[r2SCAN] trigonal Au3Sn2Cu2Al2 in P3m1: DOS near EF (about ±0.2 eV) = 0.298 states/eV per atom
[LDA] hexagonal SnSbF in P-6m2, at 2 GPa: DOS near EF (about ±0.2 eV) = 0.450 states/eV per atom, average band velocity magnitude at EF = 7.292 10⁵ m/s
[r2SCAN] Sn2WCrS8, sheet, +3% biaxial strain in its plane (remark: doubtful: the average over energy may be far from the value at the Fermi level itself, and can even change the other way): DOS near EF (about ±0.2 eV) = 0.367 states/eV per atom
[r2SCAN] tetragonal W2Si3C5 in I-4m2 (remark: doubtful: the average over energy may be far from the value at the Fermi level itself, and can even change the other way): DOS near EF (about ±0.2 eV) = 0.309 states/eV per atom
[PBE] Ba2ZrRuO6 in Fm-3m: DOS near EF (about ±0.2 eV) = 0.269 states/eV per atom, spin polarization around the Fermi energy = -98.09 %, maximum local spin moment = 1.392 Bohr magnetons
[LDA] Ni4AgCuSn2 in R-3m: DOS near EF (about ±0.2 eV) = 0.572 states/eV per atom
[SCAN] trigonal MoAlGe in P3212, +2.4% (0001) biaxial strain: DOS near EF (about ±0.2 eV) = 0.558 states/eV per atom, E_strained − E_unstrained = 18.44 meV per atom, average in-plane stress (σxx + σyy)/2 (tensile > 0) = 7.956 GPa
[PBEsol] orthorhombic Ta3CN2 in Amm2, (010) biaxial strain, ε∥ = +1.5%, ε⊥ = 0 (remark: doubtful: the average over energy may be far from the value at the Fermi level itself, and can even change the other way): DOS near EF (about ±0.2 eV) = 0.220 states/eV per atom